Calculated properties

Ga₆Ni₆Sc (space group Immm)
functional: DFT-r2SCAN
scandium 3d density of states at the Fermi energy per eV per scandium atom: 0.72
nickel 3d density of states at the Fermi energy per eV per nickel atom: 0.63
gallium 4s density of states at the Fermi energy per eV per gallium atom: 0.039
gallium 4p density of states at the Fermi energy per eV per gallium atom: 0.34

Ni₅MgB₂ (space group Immm)
functional: DFT-r2SCAN
nickel 3d density of states at the Fermi energy per eV per nickel atom: 0.51
boron 2p density of states at the Fermi energy per eV per boron atom: 0.19

NiFeScGe₂ (space group I4̄m2)
functional: DFT-r2SCAN
scandium 3d density of states at the Fermi energy per eV per scandium atom: 0.69
iron 3d density of states at the Fermi energy per eV per iron atom: 0.95
nickel 3d density of states at the Fermi energy per eV per nickel atom: 0.33
germanium 4s density of states at the Fermi energy per eV per germanium atom: 0.010
germanium 4p density of states at the Fermi energy per eV per germanium atom: 0.14

SnLa₄SbSe₂ (space group P2/m)
functional: r2SCAN+rVV10
selenium 4p density of states at the Fermi energy per eV per selenium atom: 0.046

HgCs₂I (space group Cmcm)
functional: r2SCAN+rVV10
mercury 5d density of states at the Fermi energy per eV per mercury atom: 0.004
iodine 5p density of states at the Fermi energy per eV per iodine atom: 0.022

CoMnAs₂ (space group Pmc2₁)
functional: DFT-r2SCAN
manganese 3d density of states at the Fermi energy per eV per manganese atom: 0.61
cobalt 3d density of states at the Fermi energy per eV per cobalt atom: 0.78
arsenic 4s density of states at the Fermi energy per eV per arsenic atom: 0.040
arsenic 4p density of states at the Fermi energy per eV per arsenic atom: 0.25

Sc2Ni12Si7 (space group P-3)
functional: DFT-r2SCAN
scandium 3d density of states at the Fermi energy per eV per scandium atom: 0.56
nickel 3d density of states at the Fermi energy per eV per nickel atom: 0.26
silicon 3p density of states at the Fermi energy per eV per silicon atom: 0.18

AgMg₃Ba (space group P2₁/m)
functional: DFT-r2SCAN
barium 5d density of states at the Fermi energy per eV per barium atom: 0.86
silver 4d density of states at the Fermi energy per eV per silver atom: 0.024

Rh5Ga2Sb (space group Pbam)
functional: DFT-r2SCAN
rhodium 4d density of states at the Fermi energy per eV per rhodium atom: 1.03
gallium 4s density of states at the Fermi energy per eV per gallium atom: 0.022
gallium 4p density of states at the Fermi energy per eV per gallium atom: 0.059
antimony 5s density of states at the Fermi energy per eV per antimony atom: 0.020
antimony 5p density of states at the Fermi energy per eV per antimony atom: 0.14

In₁₂PdSc₄ (space group Im3̄m)
functional: DFT-r2SCAN
scandium 3d density of states at the Fermi energy per eV per scandium atom: 0.62
palladium 4d density of states at the Fermi energy per eV per palladium atom: 0.10
indium 5s density of states at the Fermi energy per eV per indium atom: 0.061
indium 5p density of states at the Fermi energy per eV per indium atom: 0.14

Nb4FeGe3 (space group I4/mcm)
functional: DFT-r2SCAN
niobium 4d density of states at the Fermi energy per eV per niobium atom: 0.59
iron 3d density of states at the Fermi energy per eV per iron atom: 0.71
germanium 4s density of states at the Fermi energy per eV per germanium atom: 0.007
germanium 4p density of states at the Fermi energy per eV per germanium atom: 0.10

ZrAgSn (space group P63mc)
functional: DFT-r2SCAN
zirconium 4d density of states at the Fermi energy per eV per zirconium atom: 0.78
silver 4d density of states at the Fermi energy per eV per silver atom: 0.046
tin 5s density of states at the Fermi energy per eV per tin atom: 0.009
tin 5p density of states at the Fermi energy per eV per tin atom: 0.083

GaNi₂Sc (space group P6₃/mmc)
functional: DFT-r2SCAN
scandium 3d density of states at the Fermi energy per eV per scandium atom: 0.74
nickel 3d density of states at the Fermi energy per eV per nickel atom: 0.46
gallium 4s density of states at the Fermi energy per eV per gallium atom: 0.033
gallium 4p density of states at the Fermi energy per eV per gallium atom: 0.71

half-Heusler FeTiSb
functional: DFT-r2SCAN
titanium 3d density of states at the Fermi energy per eV per titanium atom: 0.40
iron 3d density of states at the Fermi energy per eV per iron atom: 0.65
antimony 5s density of states at the Fermi energy per eV per antimony atom: 0.004
antimony 5p density of states at the Fermi energy per eV per antimony atom: 0.053

Ni3CuZn2 (space group P4/mmm)
functional: DFT-r2SCAN
nickel 3d density of states at the Fermi energy per eV per nickel atom: 0.48
copper 3d density of states at the Fermi energy per eV per copper atom: 0.11
zinc 3d density of states at the Fermi energy per eV per zinc atom: 0.009

Al₅Au₂Sr (space group Immm)
functional: DFT-r2SCAN
strontium 4d density of states at the Fermi energy per eV per strontium atom: 0.24
gold 5d density of states at the Fermi energy per eV per gold atom: 0.068
aluminum 3p density of states at the Fermi energy per eV per aluminum atom: 0.24

V5Mn6Ge (space group Cmmm)
functional: DFT-r2SCAN
vanadium 3d density of states at the Fermi energy per eV per vanadium atom: 0.30
manganese 3d density of states at the Fermi energy per eV per manganese atom: 0.29
germanium 4s density of states at the Fermi energy per eV per germanium atom: 0.036
germanium 4p density of states at the Fermi energy per eV per germanium atom: 0.24

RhNi₂MgC (space group P4/mmm)
functional: DFT-r2SCAN
nickel 3d density of states at the Fermi energy per eV per nickel atom: 0.75
rhodium 4d density of states at the Fermi energy per eV per rhodium atom: 0.54
carbon 2p density of states at the Fermi energy per eV per carbon atom: 0.44

ZrTi2Ru (space group P4/mmm)
functional: DFT-r2SCAN
zirconium 4d density of states at the Fermi energy per eV per zirconium atom: 0.87
titanium 3d density of states at the Fermi energy per eV per titanium atom: 0.96
ruthenium 4d density of states at the Fermi energy per eV per ruthenium atom: 0.23

IrLa₄PSe₂ (space group P2/m)
functional: r2SCAN+rVV10
lanthanum 5d density of states at the Fermi energy per eV per lanthanum atom: 1.13
lanthanum 4f density of states at the Fermi energy per eV per lanthanum atom: 0.097
iridium 5d density of states at the Fermi energy per eV per iridium atom: 0.24
phosphorus 3p density of states at the Fermi energy per eV per phosphorus atom: 0.11
selenium 4p density of states at the Fermi energy per eV per selenium atom: 0.071

La3CuGa10 (space group Pmmm)
functional: DFT-r2SCAN
lanthanum 5d density of states at the Fermi energy per eV per lanthanum atom: 0.64
lanthanum 4f density of states at the Fermi energy per eV per lanthanum atom: 0.078
copper 3d density of states at the Fermi energy per eV per copper atom: 0.059
gallium 4s density of states at the Fermi energy per eV per gallium atom: 0.025
gallium 4p density of states at the Fermi energy per eV per gallium atom: 0.17

SnAgSb₂Te₄ (space group P2/m)
functional: r2SCAN+rVV10
tellurium 5p density of states at the Fermi energy per eV per tellurium atom: 0.20

GaAu₂Y (space group P6₃/mmc)
functional: DFT-r2SCAN
yttrium 4d density of states at the Fermi energy per eV per yttrium atom: 0.73
gold 5d density of states at the Fermi energy per eV per gold atom: 0.13
gallium 4s density of states at the Fermi energy per eV per gallium atom: 0.051
gallium 4p density of states at the Fermi energy per eV per gallium atom: 0.62

Al₃UC₃ (space group P6₃/mmc)
functional: DFT-r2SCAN
uranium 6d density of states at the Fermi energy per eV per uranium atom: 0.38
uranium 5f density of states at the Fermi energy per eV per uranium atom: 0.61
aluminum 3p density of states at the Fermi energy per eV per aluminum atom: 0.019
carbon 2p density of states at the Fermi energy per eV per carbon atom: 0.059